{"formula": "Pd8Cu2Te", "sg": "C2/m", "xc": "DFT-r2SCAN", "remark": "metallic, and in good metals electrons carry most of the heat", "bulk over shear modulus": 4.11, "longitudinal sound speed [km/s]": 4.41, "transverse sound speed [km/s]": 1.89, "mean sound speed [km/s]": 2.14, "Debye temperature [K]": 258, "minimum lattice thermal conductivity [W/(m K)]": 0.75}